Calculated properties

Tl3Tm3NpS8 (space group R-3m) | r2SCAN+rVV10 | V/N 26.7 Å³/atom
α-Dy2S3 | DFT-r2SCAN | electron effective mass along b 0.37 m_e | electron effective mass along c 0.48 m_e | me* along a 0.57 m_e
RuRh2Pt3 (space group P21/m) | DFT-r2SCAN | V/N 14.5 Å³/atom
MgZn2Ga (space group Cmcm) | DFT-r2SCAN | unscreened Drude ħω_p 5.89 eV | lowest principal unscreened plasma frequency 4.84 eV | position of the lowest plasmon resonance 12.95 eV | localized surface plasmon resonance quality factor −ε1/ε2 at 633 nm 0.16 | opaque-surface solar absorptance α_sol 29 % | visible light transmittance of a 10 nm film 8 %